{"formula": "AlCuNiZr", "sg": "F-43m", "case": "Fe(Cu), 1 in 8", "xc": "HSE", "remark": "doubtful: it includes the strain energy of another functional's geometry", "substitution energy [eV]": 0.70}
{"formula": "Ru6WTi5", "sg": "Immm", "xc": "GGA-PBEsol", "lowest optical phonon at the zone centre (negative if imaginary) [cm⁻¹]": 122.7}
{"formula": "AlTaMg2B8", "sg": "P6/mmm", "case": "Al(Ta)^{0}, 48-atom cell, from the pure elements", "xc": "PET-OMAD-S (machine-learned potential)", "defect formation energy [eV]": 2.35}
{"formula": "Al5W", "sg": "P6322", "case": "Ta(W), 1 in 6", "xc": "GGA-PBEsol", "substitution energy [eV]": -0.25}
{"formula": "Cu5Ru", "sg": "C2/m", "case": "(100) facet, 7.7 Å film", "xc": "HSE", "remark": "doubtful: it includes the strain energy of another functional's geometry", "surface energy [J/m²]": 1.53}
{"formula": "Ag3Zr3S8", "sg": "R-3m", "case": "Hf(Zr), 1 in 6", "xc": "GGA-PBEsol", "substitution energy [eV]": 0.00}
{"formula": "Ir8Nb", "sg": "I4/mmm", "case": "v(Ir)^{0} (next to 11 Ir and 1 Nb), 27-atom cell", "xc": "GGA-PBEsol", "density of states within about 0.4 eV of the Fermi level [states/eV per atom]": 0.962}
{"formula": "CrMgRbCsH6", "sg": "P3m1", "xc": "SCAN+rVV10", "mean electron mass [electron masses]": 1.61}
{"formula": "Cd3MgSTe3", "sg": "P3m1", "case": "(11-20) facet, 11.1 Å film", "xc": "mBEEF", "electron affinity [eV]": 3.72}
{"formula": "L12 Pd3Mn", "xc": "GGA-PBEsol", "energy of formation [eV per atom]": -0.18}
{"formula": "TaAs", "sg": "I41md", "case": "Si(As), 1 in 18", "xc": "r²SCAN", "remark": "doubtful", "substitution energy [eV]": 0.75}
{"formula": "half-Heusler ZnLiAs", "case": "(110) facet, 16.6 Å film", "xc": "HSE", "mean distance to the nearest neighbour [Å]": 2.538, "distance between the film's outermost nuclei [Å]": 14.99, "shortest distance between two atoms [Å]": 2.452}
{"formula": "Al5CuRu4", "sg": "P4/mmm", "case": "(110) facet, 8.5 Å film", "xc": "HSE", "work function [eV]": 4.77}
{"formula": "Bi2Ca3Sb", "sg": "P63/mcm", "case": "Ti(Ca), 16.7% Ti", "xc": "r²SCAN", "remark": "doubtful: the k-mesh, or the interpolation on it, may be too coarse", "lattice constant a [Å]": 8.123, "lattice constant c [Å]": 6.693, "mean distance from the doped site to its 6 nearest neighbours [Å]": 2.943, "change in volume per atom [%]": -6.654}
{"formula": "Ga2GeSe", "sg": "I-42d", "case": "(110) facet, 6.1 Å film", "xc": "vdW-DF-cx", "electron affinity [eV]": 4.52}
{"formula": "Al4InP3Sb2", "sg": "Cm", "xc": "r²SCAN", "theoretical widest gap near the Fermi level [eV]": 1.268, "theoretical gap between filled and empty levels [eV]": 1.268}
{"formula": "NiPt2W", "sg": "I4/mmm", "case": "(100) facet, 7.6 Å film", "xc": "MGGAC", "theoretical band gap [eV]": 0.00}
{"formula": "Pd6Fe2V", "sg": "Fmmm", "xc": "GGA-PBEsol", "remark": "doubtful", "energy of formation [eV per atom]": -0.18}
{"formula": "AgKSe", "sg": "P4/nmm", "xc": "r²SCAN", "lattice constant a [Å]": 4.508, "lattice constant c [Å]": 7.692, "measured": "a = 4.52, c = 7.59 Å (PbFCl type, X-ray diffraction)"}
{"formula": "Hf3AlN", "sg": "Cmcm", "case": "Cd substituting for Al, 1 in 6", "xc": "r²SCAN", "lattice constant a [Å]": 3.312, "lattice constant b [Å]": 11.39, "lattice constant c [Å]": 8.893, "mean distance from the doped site to its 8 nearest neighbours [Å]": 2.919, "change in volume per atom [%]": 0.927}
{"formula": "Pd4WV", "sg": "P4/mmm", "xc": "r²SCAN", "energy of formation [eV per atom]": -0.14}
{"formula": "PtCoSe4", "sg": "C2/m", "xc": "rev-vdW-DF2", "energy of formation [eV per atom]": -0.35}
{"formula": "AlAg2", "sg": "P4/nmm", "case": "(001) facet, 12.0 Å film", "xc": "PET-OMAD-S (machine-learned potential)", "surface energy [J/m²]": 1.24}
{"formula": "ZrTa2C3", "sg": "Immm", "xc": "GGA-PBEsol", "density of states within about 0.4 eV of the Fermi level [states/eV per atom]": 0.280}
{"formula": "AuCuBa2O4", "sg": "P4/mmm", "case": "v(Cu)^{0}, 32-atom cell", "xc": "r²SCAN", "mean outward shift of the defect site's first shell of neighbours [Å]": 0.131, "largest shift of a host atom [Å]": 0.144}
{"formula": "MoW", "sg": "Amm2", "case": "(010) facet, 6.7 Å film", "xc": "EAM (force field)", "surface energy [J/m²]": 2.38}
{"formula": "Ga9NAs8", "sg": "P31m", "case": "As(i)^{0}, 36-atom cell", "xc": "r²SCAN", "theoretical gap between filled and empty levels [eV]": 0.173}
{"formula": "FeCo3", "sg": "I4/mmm", "case": "neutral Fe vacancy, 32-atom cell, Co-rich", "xc": "PET-OMat-S (machine-learned potential)", "defect formation energy [eV]": 2.03}
{"formula": "Z phase (CrNbN)", "case": "Se(N), 1 in 8", "xc": "r²SCAN", "substitution energy [eV]": 4.15}
{"formula": "Lu2Pt", "sg": "Pnma", "case": "(010) surface, 6.9 Å film", "xc": "r²SCAN", "density of states within about 0.4 eV of the Fermi level [states/eV per atom]": 0.995}
{"formula": "GaY3Si3", "sg": "Imm2", "xc": "r2SCAN+SOC", "remark": "doubtful: it includes the strain energy of another functional's geometry", "energy of formation [eV per atom]": -0.83}
{"formula": "PtPdCa2O6", "sg": "P312", "xc": "optB88-vdW", "remark": "doubtful", "hole mass (harmonic mean over directions) [m_e]": 2.794}